AuInSb (gold indium antimonide) (P3m1), (11-20)-oriented surface, 12.2 Å film by HSEsol => electron work function 4.55 eV